Computed values

Formula & Space group & Case & Theory & Remark & Result \\
\hline
4H-SiC & P6$_3$mc & defect pair of a Si monovacancy and F on the C site, 4H polytype, charge +2, spin 3/2, on the hexagonal site of Si and the quasi-cubic site of C, about Cs symmetry & PBEsol on HSE06 geometries & a state with opposed spins is lower; not HSE06's ground state & combined contribution of all carbon atoms to the net spin magnetisation 2.73 electrons; combined contribution of all fluorine atoms to the net spin magnetisation 0.02 electrons; combined contribution of all silicon atoms to the net spin magnetisation 0.24 electrons \\
C & Fd-3m & O on C's site, charge +1, spin 1/2, about C3v symmetry & PBEsol on HSE06 geometries & - & combined contribution of all carbon atoms to the net spin magnetisation 0.91 electrons; combined contribution of all oxygen atoms to the net spin magnetisation 0.09 electrons \\
low quartz (SiO$_2$) & - & defect pair of an O monovacancy and C on the Si site, charge +1, spin 1/2, about C1 symmetry & r2SCAN on HSE06 geometries & this charge is never the stable one & combined contribution of all carbon atoms to the net spin magnetisation 0.02 electrons; combined contribution of all oxygen atoms to the net spin magnetisation 0.27 electrons; combined contribution of all silicon atoms to the net spin magnetisation 0.71 electrons \\
c-Si & - & defect pair of C at an interstitial site and Ge at a substitutional site, charge -1, spin 1/2, about Cs symmetry & HSE06 & - & combined contribution of all carbon atoms to the net spin magnetisation 0.01 electrons; combined contribution of all germanium atoms to the net spin magnetisation 0.00 electrons; combined contribution of all silicon atoms to the net spin magnetisation 0.98 electrons \\
beta-Si$_3$N$_4$ & P6$_3$/m & C on the Si site, charge -1, spin 1/2, about C1 symmetry & r2SCAN on HSE06 geometries & this charge is never the stable one & combined contribution of all carbon atoms to the net spin magnetisation 0.65 electrons; combined contribution of all nitrogen atoms to the net spin magnetisation 0.19 electrons; combined contribution of all silicon atoms to the net spin magnetisation 0.16 electrons \\